Simulation summary

C4 Si1 (R3m), biaxially strained by +1% in the (0001) plane / LDA / calculated direct band gap: 2.800 eV
Al4 Se3 Te3 (P2/m) / PBE+D3(BJ) / minimum first-shell distance around Te: 2.643 Å / distance from Te to its farthest first-shell neighbor: 2.869 Å